DFT (PBEsol) predicts that NbTa2W3 (P4/mmm, No. 123) (remark: without LO-TO splitting) has a highest zone-center phonon of 243 cm⁻¹.